Simulation summary

Q: What does hybrid DFT (HSE06) give for Si incorporated on the Zn sublattice (Si(Zn)) in MgZnSe2 (P-4m2, No. 115) (ordered alloy)?
A: The nearest-neighbor Si-Se distance (charge state 0) is 2.39 Å and the off-centre displacement of the Si atom at charge 0 is 1.60 Å.

Task: estimate the hybrid DFT (HSE06) result for Si incorporated on the Se sublattice (Si(Se)) in rhombohedral bismuth(III) selenide (6c Wyckoff site, 3 Bi neighbors, mean distance 2.85 Å).
Answer: nearest-neighbor Si-Se distance (charge state +4) 2.35 Å, off-centre displacement of the Si atom at charge +4 2.19 Å, nearest-neighbor Si-Se distance (charge state 0) 2.36 Å and off-centre displacement of the Si atom at charge 0 0.44 Å